Computed values

1. tetragonal (P4mm) PbTiO$_3$(001) sandwiched between short-circuited Pt(001) electrodes, 17 cation planes thick, ending in PbO, fcc Pt strained to fit the film, abrupt single-domain model, with Ba in place of all the outermost cations at its top interface, polarized away from the top interface, at the interface that the polarization points toward: r2SCAN+rVV10 (remark: not checked against measurements) number of contacts from film Pb to electrode Pt, normalized by interface area 6.6 per nm², shortest Pb(film)–Pt(electrode) distance 2.66 angstrom, average Pb–Pt contact length (Pb in the film, Pt in the electrode) 2.66 angstrom